First-principles data

## Al3YO6 in #12, -3.6% biaxial strain in the (001) plane, other dimensions held
HSE06@PBE results
theoretical band gap: 6.95 eV

## CsLiWO4 in F-43m
GGA-PBE results
theoretical band gap: 4.48 eV

## Zn4SSe2Te in #38
DFT-LDA results
theoretical band gap: 0.56 eV

## Na3V6N11 in P4bm, -3% uniaxial strain along [100]
PBE0 results
theoretical band gap: 2.45 eV